Calculations on ZrPb₂GeO₆ (#38) with GGA-PBEsol yield a minimum optical phonon frequency ω_min at the Γ point (imaginary modes negative) of 48.04 1/cm, an orientationally averaged electronic relative permittivity εr,∞ of 5.964 and a long-wavelength index of refraction (isotropic average) of 2.442.

With MACE-MPA-0 (machine-learned potential), we obtain for RuIn2 (Fddd) a minimum optical phonon frequency ω_min at the Γ point (imaginary modes negative) of 46.37 1/cm.